Simulation summary

Compound, Space group, Theory, Density of electronic states at ε_F [per eV per atom]
Sc3Ag2Al7, R-3m, r2SCAN, 0.39